Simulation summary

We ran r2SCAN+rVV10 on a-SiO2–GeO2–CaO (56 mol% SiO2, 36 mol% GeO2, 8 mol% CaO) (remark: a learned potential made the glass; this method failed its lab check; its conductivities tend to be low) and found that its Allen-Feldman thermal conductivity at 300 K is 0.718 W/(m K) and its thermal diffusivity at 300 K is 0.397 mm²/s.
When a-Al2O3-ZrO2 (molar ratio 72.4:27.6) is calculated with r2SCAN+rVV10 (remark: a learned potential made the glass; this method failed its lab check; its conductivities tend to be low), the Allen-Feldman thermal conductivity at 300 K is 1.34 W/(m K) and the thermal diffusivity at 300 K is 0.535 mm²/s.
We ran r2SCAN+rVV10 on amorphous Si22Ge20Te58 (remark: a learned potential made the glass; this method failed its lab check; its conductivities tend to be low) and found that its Allen-Feldman thermal conductivity at 300 K is 0.130 W/(m K) and its thermal diffusivity at 300 K is 0.111 mm²/s.
When amorphous Sr37Al33Si30 oxide is calculated with r2SCAN+rVV10 (remark: a learned potential made the glass; this method failed its lab check; its conductivities tend to be low), the Allen-Feldman thermal conductivity at 300 K is 0.676 W/(m K) and the thermal diffusivity at 300 K is 0.347 mm²/s.
When amorphous Si44Ge16Se26Te14 is calculated with r2SCAN+rVV10 (remark: a learned potential made the glass; this method failed its lab check; its conductivities tend to be low), the Allen-Feldman thermal conductivity at 300 K is 0.203 W/(m K) and the thermal diffusivity at 300 K is 0.146 mm²/s.
When a-In2O3–WO3–ZnO (58.7 mol% In2O3, 28.6 mol% WO3, 12.7 mol% ZnO) is calculated with r2SCAN+rVV10 (remark: a learned potential made the glass; this method failed its lab check; its conductivities tend to be low), the Allen-Feldman thermal conductivity at 300 K is 0.712 W/(m K) and the thermal diffusivity at 300 K is 0.296 mm²/s.
When a-Al2O3–K2O–CaO–SiO2 (27.7 mol% Al2O3, 18.2 mol% K2O, 30.7 mol% CaO, 23.4 mol% SiO2) is calculated with r2SCAN+rVV10 (remark: a learned potential made the glass; this method failed its lab check; its conductivities tend to be low), the Allen-Feldman thermal conductivity at 300 K is 0.761 W/(m K) and the thermal diffusivity at 300 K is 0.386 mm²/s.
When a-SnO2–Ga2O3–ZnO–Al2O3 (48.4 mol% SnO2, 13.7 mol% Ga2O3, 27.3 mol% ZnO, 10.6 mol% Al2O3) is calculated with r2SCAN+rVV10 (remark: a learned potential made the glass; this method failed its lab check; its conductivities tend to be low), the Allen-Feldman thermal conductivity at 300 K is 0.826 W/(m K) and the thermal diffusivity at 300 K is 0.325 mm²/s.